Simulation summary

Formula, Symmetry, Case, Theory, Remark, Result
VCrSe2, C2/m, +1% biaxial strain in the (001) plane, DFT (PBE), -, lattice constant a 6.300 angstrom; unit-cell parameter b 3.904 angstrom; cell length c 5.944 angstrom; crystal density 5.930 g/cm^3; average nearest-neighbour interatomic distance 2.581 angstrom; shortest Se–neighbor distance in the first coordination shell 2.566 angstrom
SrSnO2, P4mm, -, SevenNet-l3i5+D3(BJ) (machine-learned potential), doubtful: it relaxed to a cell whose proportions differ from the given one's by over 8%, E_f -2.01 eV per atom